First-principles data

| Formula | Case | Method | Remark | Binding energy (positive if bound) relative to 2 separate atoms of interstitial F 5.2 Å into the GaN (Fermi level at the CBM of GaN) [eV] |
|---|---|---|---|---|
| an N vacancy with added 2 F near the interface of SiO2 on GaN(1-100) | 0.5 Å into the GaN from interface 1 | hybrid DFT (HSE06) | one site in one model; its depth differs with its charge; not checked against measurements | 5.67 |